reaction Rh(CH2CHCHCH2)(Cp)* + H* → Rh(CH2CHCHCH2)* + CpH* on Rh(100)
functional: harmonic transition-state theory on rev-vdW-DF2
remark: this method missed its lab check on barriers; an adsorbate's ring lies on the surface, and has nearly left its metal; the saddle is only one stage's, and another may be higher; DFT didn't follow the whole path
log10 of the forward rate constant in s⁻¹ (200 °C, per site at unit coverages): 2.0
log10 of the forward rate constant in s⁻¹ (300 °C, per site at unit coverages): 3.8
log10 of the forward rate constant in s⁻¹ (400 °C, per site at unit coverages): 5.2

short-circuited ZrB2(0001)/ZrO2(001)/ZrB2(0001) capacitor with a polar Pca2_1 film and Zr-terminated electrodes, single-domain film of 8 cation layers, sharp interfaces, ZrB2 (AlB2 structure) strained to the film lattice, P relative to cubic fluorite
functional: PBEsol with a finer k-mesh on r²SCAN+rVV10 geometries
remark: the same calculation in r2SCAN+rVV10 missed its lab check; includes any change in the interface's bonding
change in the electron barrier on polarization switching (pointing away from the electrode minus toward it): 0.40 eV

aqueous HF/H3PO4 etching of the Si–O bond of Si(OH)3-OB(OH)2 (borosilicate glass cluster model), 3 more waters included explicitly, 1 mol dm⁻³ etchant with its components already associated, proceeds associatively
functional: r²SCAN-D4/SMD//B3LYP-D4
remark: this method missed its lab check; the change with temperature is unreliable
log10 of the Eyring rate per bond in s⁻¹ (80 °C, 1 mol/L of preassociated etchant): 3.2
log10 of the Eyring rate per bond in s⁻¹ (160 °C, 1 mol/L of preassociated etchant): 3.0

bare Ta(110) surface, ordered monolayer of the thiol C18H38S (R-SH → RS* + ½ H2, R = octadecyl), surface density 4.35 molecules per nm², 1 in each cell
functional: rev-vdW-DF2
number of gauche bonds in the tails: 0 per cell
mean number of bonds to the surface: 4 per molecule
mean bond length from the molecule's S to the surface's Ta: 2.59 Å

gaseous AsH2(SMe), name: (methanethiolato)arsine
functional: binary-encounter-Bethe (BEB) theory on Hartree-Fock orbitals with an ωB97M-V threshold
remark: this method missed its lab check
peak total electron-impact ionization cross section: 11.5 Å²

MoOCl4* → MoCl4* + O* step on Si-terminated t-MoSi2(112) at a CH3 precoverage of 6.5 nm⁻², A = 1.24 nm²
functional: RPBE//rev-vdW-DF2
remark: the layer has a lower arrangement that the search missed; the saddle has no imaginary mode on a rigid slab; the surface itself rearranges; the layer rearranges into a higher form than its reference, and a lower one may exist; may include a further rebuilding of the surface; any barrier to entering the layer is left out
energy of the transition state relative to the gas-phase reactant: 2.51 eV

bare Mo(110), C atom (in C8H13Pt; bonded to H and 2 C, and to 2 Mo of the surface) of the adsorbed product of the step Pt(MeCp)Me3 → Pt(MeCp)Me2* + Me*, coverage 0.89 per nm²
functional: RPBE ΔSCF on r²SCAN+rVV10 geometries
remark: not checked against measurements; the product may have lower forms
core-level C 1s binding-energy shift (relative to C bonded to H, 2 C and Pt in gaseous Pt(MeCp)Me3, C-C 1.43 Å, C-Pt 2.33 Å, after adding the adsorbate-free surface's work function): -1.30 eV

bond scission in SiHBr3* yielding SiBr3* + H* on Si-terminated HfSi(210) (axes chosen so that b < c < a)
functional: RPBE//rev-vdW-DF2
remark: it probably has a faster way to split
activation barrier from the adsorbed reactant: 0.00 eV
energy of the transition state relative to the gas-phase reactant: -0.77 eV